{"formula": "ScC2N3Te", "sg": "Pmma, #51", "xc": "r2SCAN+rVV10", "crystal density [g cm⁻³]": 2.80, "signed distance to the hull of all other phases (positive above) [meV/atom]": 472, "cohesive energy of the solid [eV/atom]": 5.45}
{"formula": "CeThSi4", "sg": "P6/mmm, #191", "xc": "PBE", "crystal density [g cm⁻³]": 6.67, "signed distance to the hull of all other phases (positive above) [meV/atom]": -1, "cohesive energy of the solid [eV/atom]": 5.45, "D(EF) [per eV per atom]": 0.81}
{"formula": "PtWO4", "sg": "Cmmm, #65", "xc": "r2SCAN+rVV10", "crystal density [g cm⁻³]": 8.94, "signed distance to the hull of all other phases (positive above) [meV/atom]": 273, "cohesive energy of the solid [eV/atom]": 5.77}
{"formula": "PbMgSe2", "sg": "P3m1, #156", "xc": "rev-vdW-DF2", "crystal density [g cm⁻³]": 5.59, "signed distance to the hull of all other phases (positive above) [meV/atom]": 73}